Calculated properties

Rh2InP2 [I4/mmm] by r²SCAN+rVV10 -> volume per atom 19.2 A^3/atom
La2Zr3RuSn2 [P4/mmm] by r²SCAN -> volume per atom 26.5 A^3/atom